Task: estimate the r2SCAN+U+rVV10 result for a Nb$_{2}$Ni$_{4}$O$_{9}$(110) slab (Pbcn).
Answer: surface energy 1.46 J/m²

Q: What does r2SCAN+rVV10 give for BiSbSe$_{2}$Te (R3m)?
A: The step in the vacuum level across a free layer is 0.64 eV.

Task: estimate the a hydrogen-like model (on r2SCAN+rVV10's band mass) result for the point defect Cd$_{\mathrm{i}}$ in luzonite-type As$_{4}$GaIn$_{3}$ (P$\bar{4}$3m) (remark: a hydrogen-like estimate).
Answer: defect's donor level, below the conduction-band bottom 0.00 eV and defect's deepest level, from the nearer band edge 0.01 eV

Q: What does HSE06+D3 give for Hg$_{4}$Se$_{3}$Te (Pmm2)?
A: The formation energy is -0.25 eV per atom.

Q: What does DD-r2SCANH with spin-orbit coupling give for calcite-type BGaO$_{3}$?
A: The calculated band gap is 7.86 eV.

Task: estimate the r²SCAN result for Al$_{4}$CuInS$_{8}$ (R3m).
Answer: density 3.48 g/cm³, energy above competing phases 29 meV/atom and cohesive energy 4.22 eV/atom

Q: What does band alignment in G0W0 (on r2SCAN's bands) give for the (010) surface of MgHg2Te3 (Cc)?
A: The ionisation energy by G0W0 is 6.14 eV and the electron affinity by G0W0 at the most stable face is 4.93 eV.

Task: estimate the r²SCAN result for a B$_{4}$Pt$_{6}$Sr(20$\bar{2}$1) slab (P$\bar{3}$m1).
Answer: work function 4.59 eV

Task: estimate the r2SCAN+rVV10 result for N$_{6}$YZr$_{4}$ (C2/m).
Answer: formation energy -1.86 eV per atom

Task: estimate the r²SCAN result for a B$_{6}$Nb$_{2}$Ta$_{3}$(131) slab (Cmmm).
Answer: surface energy 2.93 J/m²

Task: estimate the HSE result for N$_{3}$Sr$_{2}$V (C2/c).
Answer: calculated least direct gap 2.53 eV and calculated band gap with spin-orbit coupling 2.53 eV

Q: What does r²SCAN give for a Ge$_{8}$Mg$_{16}$P$_{32}$Sn$_{7}$Ti(103) slab (I$\bar{4}$) (remark: may be polar)?
A: The surface energy is 0.88 J/m².

Task: estimate the the study of adsorption in HSE06 (starting from r2SCAN's structures) result for an AgO$_{2}$Tl(01$\bar{1}$2) slab (R$\bar{3}$m) (remark: at this coverage).
Answer: adsorption energy of H by HSE06 -1.22 eV

Q: What does r²SCAN give for a Cu$_{2}$LaMg$_{4}$(111) slab (P4$_{2}$/mnm)?
A: The surface energy is 1.02 J/m².

Q: What does r²SCAN give for a Ge$_{2}$W(102) slab (Pnma)?
A: The adsorption energy of H2O by r2SCAN is -0.44 eV, the adsorption energy of NH3 by r2SCAN is -0.89 eV and the adsorption energy of H2O less that of NH3 by r2SCAN is 0.453 eV.

Q: What does r2SCAN+rVV10 give for the neutral point defect Va$_{\mathrm{Pb}}$ in CaPbTe$_{2}$ (R$\bar{3}$m)?
A: The change of the net moment by a vacancy is 0.00 μB.